First-principles data

Formula  Symmetry  Method  Energy of mixing from ZrPdGe and HfPdGe in the Pnma structure [meV/atom]
HfZrPd<sub>2</sub>Ge<sub>2</sub>  Pmn2<sub>1</sub>, #31  HISS+SOC  -0.482